Calculated properties

With r²SCAN, we obtain for RbCd(SO4)2 in P-3 a net magnetization of 0.08 μB/atom.
With r²SCAN, we obtain for BaBiRuO6 in P312 a net magnetization of 0.00 μB/atom.
Calculations on Li6VAt8 in Fm-3m with r²SCAN+rVV10 yield a net magnetization of 0.00 μB/atom.
Calculations on BaMnO2At in Cmcm with r²SCAN+U+rVV10 yield a net magnetization of 0.00 μB/atom.